{"compound": "In2Ti2O7 (indium titanium oxide)", "space_group": "C2/m, monoclinic", "method": "vdW-DF", "aggregate shear-wave velocity V_S [km s⁻¹]": 2.922, "Debye temperature Θ_D from the average sound velocity [K]": 399.8}
{"compound": "NS3F", "space_group": "Pc", "method": "PET-MAD-S 1.6+D3(BJ) (machine-learned potential)", "mean atomic volume [Å^3/atom]": 20.3}